| crystal | space group | case | method | remark | result |
|---|---|---|---|---|---|
| hydroxylated bixbyite Y2O3(111) (3.1 bridging OH per nm²) with adsorbed HCl | - | coverage 0.52 per nm², reacted: split into Cl (on Y) and H (on O), 1 Cl-H bond opened | HSE06-D3//r2SCAN+rVV10 | not checked against measurements; other products may be lower | energy change on reactive adsorption of the gas-phase molecule (negative if exothermic) -2.94 eV |
| amorphous Si3N4 with surface densities of 4.3 NH2 and 4.3 NH per nm² | - | tetrakis(dimethylamido)hafnium adsorbed on a full inhibitor layer of 1,2,4-triazole (bound by triazole + NH2* → C2H2N3* + NH3; 3.4 per nm²), less one molecule per cell,, surface cell area 1.16 nm², p = 10 Pa | transition-state theory on ωB97M-V//r2SCAN+rVV10 | not checked against measurements; one patch of a glass that a learned potential made; the slab has a lower form; with estimated vibrations | log10(equilibrium coverage) of the molecularly adsorbed species at 250 °C, as a fraction of sites and with reactions neglected -3.8 |
| P21/c Hf0.5Zr0.5O2 with 6.25% of the cations replaced by Al, charge-balanced by O vacancies at 1.56% site concentration | - | epitaxially strained to the (111) plane of the polar phase at +3% biaxial strain, in its own lowest-energy orientation, single Hf15Zr15Al2O63 SQS | r2SCAN+rVV10 | - | average Bader charge of Al 2.59 e; average Bader charge of Hf 2.72 e; average Bader charge of Zr 2.68 e; average Bader charge of O -1.37 e |
| amorphous In-Ga-Zn oxide (In:Ga:Zn = 4:2:3) | - | O atom (bonded to 1 In, 1 Ga and 1 Zn at 1.80 to 2.14 Å), defect-free, quenched sample 6 | r2SCAN | such values missed their lab check; a learned potential made the glass | ¹⁷O NMR quadrupolar coupling parameter C_Q 4.00 MHz; η_Q 0.75 |
| a-InGaZnO4 (cooling rate 270 K/ps) | - | Zn atom (bonded to 4 O; 3.63 Å from the defect) at an O vacancy holding one H (charge -1; as H on metal; the missing O was bonded to 1 In, 1 Ga and 2 Zn; nearest metals Ga at 1.9 Å, In at 2.2 Å, Zn at 2.2 Å, Zn at 2.7 Å and Zn at 3.6 Å) | LAK on r2SCAN geometries | such values missed their lab check; a learned potential made the glass; it may ionize in a larger cell; metals trap two of the electrons, and in HSE06 such forms are almost never as stable as charge +1; the sign means little, as η is near 1 | C_Q(⁶⁷Zn) 16.0 MHz |
| sinoite (Si2N2O) | - | oxygen vacancy neighboring a hydrogen interstitial, charge -2, spin 1/2, about C1 symmetry, nucleus: N with 3 Si at 1.70 to 1.83 Å, 3.46 Å from the atom with the most spin | HSE06 | - | N_p↑ − N_p↓ in the atom's PAW sphere 0.023 electrons |
| NiZr3O | No. 63 | structure optimized with r2SCAN, axes chosen so that b > c > a | r2SCAN + SOC | - | product of bulk resistivity and electron mean free path for current along a, with constant mean free path 12.3 ×10⁻¹⁶ Ω m²; ρλ along the b axis at constant λ 19.5 ×10⁻¹⁶ Ω m²; ρλ along the c axis at constant λ 17.8 ×10⁻¹⁶ Ω m²; ρλ product (constant mean free path, from the direction-averaged conductivity) 15.9 ×10⁻¹⁶ Ω m² |
| AlN(10-10) (clean surface) | - | Cl atom (bonded to Hf, and to Al of the surface; one of 4 alike) of intact adsorbed HfCl4, 1.08 nm⁻² coverage | PBEsol ΔSCF on r2SCAN+rVV10 geometries | not checked against measurements | E_B(Cl 2p3/2) − E_B(Cl 2p3/2, Cl bonded to Hf in HfCl4 gas) -1.67 eV |
| adsorbate-free CoSi2(111) cut to expose an intact Si-Co-Si sandwich layer | - | C atom (bonded to 3 H and N; C-N 1.49 Å; one of 8 alike) of intact adsorbed Ta(NMe2)5, 0.91 nm⁻² coverage | PBEsol ΔSCF on r2SCAN+rVV10 geometries | not checked against measurements; at best metastable, as a reacted form is lower | ΔBE(C 1s) vs. C bonded to 3 H and N in Ta(NMe2)5(g), after adding the work function Φ of the adsorbate-free surface -0.16 eV |
| fluorine atom replacing selenium in a free-standing 1T-ZrSe2 monolayer | - | - | rev-vdW-DF2 | depends on the cell's size; not checked against measurements | defect formation energy in the neutral charge state, with chemical potentials set by F2 gas and solid Se -2.70 eV |
| Si–O bond cleavage in Si(OSiH3)(OH)2-OSiH3 (a cluster model of SiO2) by HF2⁻ in aqueous solution | - | 3 extra explicit H2O, [etchant] = 1 M, associative pathway | LC-ωPBE-D3(BJ)/SMD//B3LYP-D4 | this method missed its lab check; the change with temperature is unreliable | log10 of the Eyring rate constant per bond (s⁻¹) at 80 °C and 1 M etchant 3.0 |
| a-InGaZnO (In:Ga:Zn = 1:1:2) | - | Zn atom (neighbours O at 1.87, 1.96, 1.99 and 2.01 Å; nearest metal Zn at 2.90 Å; 2.32 Å from the defect) at an O vacancy (charge +1; the missing O was bonded to 1 In, 1 Ga and 2 Zn; nearest metals In at 1.6 Å, Zn at 2.3 Å, Zn at 2.5 Å, Ga at 2.7 Å and Zn at 3.5 Å) | LAK on r2SCAN geometries | a learned potential made the glass; this form is never the stable one in HSE06 | integrated s spin density within the atom's PAW sphere -0.002 electrons; n_p↑ − n_p↓ within the atomic PAW sphere -0.002 electrons; d-orbital spin population in the atom's PAW sphere 0.007 electrons |
| (001)Si/SiO2 structure (model no. 4) | - | O atom (bonded to 2 Si at 1.61 to 1.63 Å with an angle of 139°; 6.5 Å into the amorphous SiO2 from the interface) in a stack | HSE06 ΔSCF | atoms' shifts narrowly missed their lab check; one small model of the interface | O 1s binding energy shift relative to the average inside the amorphous SiO2 0.04 eV |
| AlN (wurtzite), Ca content 25% and Ta content 12.5% of cation sites | - | cell and ions relaxed to zero stress, one Al30Ca12Ta6N48 SQS cell, single ferroelectric domain | r2SCAN | not checked against measurements | C11 236 GPa; C12 112 GPa; C13 96 GPa; C33 134 GPa; C44 65 GPa |
| bare, unpassivated (-111) surface of the monoclinic polymorph of HfO2 | - | C atom (bonded to 2 H, C and Al; C-C 1.54 Å, C-Al 1.98 Å) of intact adsorbed AlEt3, 0.76 nm⁻² coverage | HSE06 ΔSCF on r2SCAN+rVV10 geometries | its lab check passed, but had no case like this | C 1s core ionization energy (relative to the vacuum level of the surface with no adsorbate, calibrated using one experimental peak) 288.15 eV |
| gaseous NI2 | - | name: nitrogen diiodide | binary-encounter-Bethe (BEB) theory on Hartree-Fock orbitals with an ωB97M-V threshold | not checked against measurements; its ionization threshold is unsure | electron-impact TICS at 10 eV 0.353 Å²; electron-impact TICS at 12 eV 1.57 Å²; electron-impact TICS at 15 eV 3.64 Å²; electron-impact TICS at 20 eV 6.58 Å²; electron-impact TICS at 30 eV 9.89 Å²; electron-impact TICS at 50 eV 11.9 Å² |
| the gas-phase dissociative ionization e⁻ + SiMe3(CH2Ph) → SiMe2(CH2Ph)⁺ (rearranged) + CH3 + 2 e⁻ | - | - | B2GP-PLYP-D3(BJ)//ωB97X-D3(BJ) | not checked against measurements | thermochemical reaction threshold ΔE(0 K) 9.62 eV |
| interstitial O in amorphous In-Zn-O with an In/Zn atomic ratio of 2/1 | - | site hosting a peroxo group at defect charge 0, one O bound to two In (2.20, 2.26 Å) and the other to three In (2.18, 2.26, 2.31 Å) | r2SCAN | a learned potential made the glass; not checked against measurements, and a related check on crystals missed; the RPA puts such levels lower in energy; one site in one model | (0/2-) CTL below the CBM 0.29 eV |
| neutral Nb atom interacting with a neutral Cd atom in vacuum | - | lowest-energy electronic solution found | scalar-relativistic r2SCAN | - | ΔE from the lowest to the next-lowest electronic configuration found at R = 0.8 Å 0.02 eV; ΔE from the lowest to the next-lowest electronic configuration found at R = 0.9 Å 0.05 eV; ΔE from the lowest to the next-lowest electronic configuration found at R = 1 Å 0.22 eV; ΔE from the lowest to the next-lowest electronic configuration found at R = 1.1 Å 0.22 eV; ΔE from the lowest to the next-lowest electronic configuration found at R = 1.2 Å 0.04 eV; ΔE from the lowest to the next-lowest electronic configuration found at R = 1.3 Å 0.31 eV |
| adsorbed N2O on Co(0001) | - | - | rev-vdW-DF2 | some starts fell apart, so it may be short-lived | adsorption-induced change in zero-point energy -0.04 eV; sum of net atomic Bader charges over the adsorbate -1.18 e; ΔΦ (after minus before adsorption) at one adsorbate per 0.85 nm² 0.41 eV; largest harmonic frequency of the adsorbed species 1022 cm^-1 |
| the aqueous cleavage of the Y-O bond of Y(OH)2(H2O)-OY(OH)2(H2O) (a cluster model of Y2O3) by HF2⁻ | - | 3 further explicit waters, etchant at 1 mol/L, a path on which the metal first binds the new group | r2SCAN-D4/SMD//B3LYP-D4 | this method missed its lab check; the change with temperature is unreliable; the metal has fewer neighbors than in many solids, so may react far more easily than its film; the metal may hold too few waters; ωB97M-V's barriers on metals are below measured ones; forms with a further bridge, which can be much lower, were left out | log10 of the Eyring rate constant per bond (s⁻¹) at 80 °C and 1 M etchant 7.0 |
| Si(100)-(2×1) with H-Si-Si-H surface dimers | - | reaction Si-H* + Ir(acac)3 → Si-Ir(acac)2* + Hacac (ligand exchange on a hydrogen-ended surface), 1.18 nm² supercell | HSE06-D3(BJ)//r2SCAN+rVV10 with a ωB97M-V cluster correction | not checked against measurements; crowded by its periodic images | transition-state energy relative to the adsorbed state 1.83 eV; reverse activation energy from the adsorbed products 1.43 eV; effective energy barrier including the desorption step (largest climb from any state to any later state) 1.83 eV |
| B19 CdAu | - | - | PBEsol | not checked against measurements | λ 0.376; λ_tr (∥ a) 0.374; b-axis transport EPC constant 0.447; transport electron-phonon coupling strength λ_tr for current along c 0.394; ω_ln (log-averaged phonon frequency) 7.06 meV |
| clean Ru(0001) vs. SiOCH modelled as methylated a-SiO2 with 2.8 Si-CH3/nm² and 1.4 OH/nm² | - | initial uptake of (ethylcyclopentadienyl)(pyrrolyl)ruthenium after the inhibitor bis(dimethylamino)dimethylsilane (100 Pa; a layer with a one-molecule gap in each cell wherever it stays, which leaves SiOCH with none), precursor supplied at 10 Pa | transition-state theory on r2SCAN+rVV10 (no better than guessing on published processes) | this method missed its lab check on sticking probabilities; first steps on ideal surfaces, not a film's selectivity; one patch of a glass that a learned potential made; the limits are for a further step that takes 1 s or no time; the slab may have a lower form; this approach missed its lab check on selectivity; uptake on Ru(0001) is rough | lower limit of log10 r_uptake(Ru(0001)) − log10 r_uptake(SiOCH) at 250 °C 8.3; upper limit of log10 of the uptake rate on Ru(0001) over that on SiOCH at 250 °C 11.4 |